Calculated properties

[GGA-PBE] rhombohedral GaLaO₃ [R-3c]: CBM effective mass = 0.47 mₑ
[r2SCAN meta-GGA] Al₂In₃P₃Sb₂ [Cm]: CBM effective mass = 0.10 mₑ
[GGA-PBE] Y3In2Ga3N8 [Cm]: CBM effective mass = 0.16 mₑ
[GGA-PBE] MgZnSi₂O₆ [R3]: CBM effective mass = 0.37 mₑ